Computed values

With r2SCAN+rVV10, we obtain for the reaction Hf-O + NH3 → Hf-NH2 + H-O of one molecule with one Hf-O bond in amorphous HfAl2O5 (at one 2.12 Å bond picked as typical, with the attacked Hf bonded to 6 O, and the leaving O to 2 Al and 1 Hf at angles of 117° and 132° to the bond, in the product) (remark: a learned potential made the glass; other bonds change too; the attacked bond doesn't fully break) a distance from the attacked Hf to the leaving O of 2.17 Å, a distance from the attacked Hf to the molecule's N of 2.36 Å, a distance from the molecule's N to the transferred H of 3.34 Å and a distance from the leaving O to the transferred H of 0.97 Å.
Calculations on the reaction Hf-O + H2S → Hf-SH + H-O of one molecule with one Hf-O bond in glassy HfSiO4 (at one 2 Å bond picked for a low transition state, with the attacked Hf bonded to 6 O, and the leaving O to 1 Si and 1 Hf at an angle of 164° to the bond, with the molecule beside it, before it reacts) with r2SCAN+rVV10 (remark: a learned potential made the glass; other bonds change too) yield a distance from the attacked Hf to the leaving O of 2.02 Å, a distance from the attacked Hf to the molecule's S of 3.15 Å, a distance from the molecule's S to the transferred H of 1.35 Å and a distance from the leaving O to the transferred H of 2.94 Å.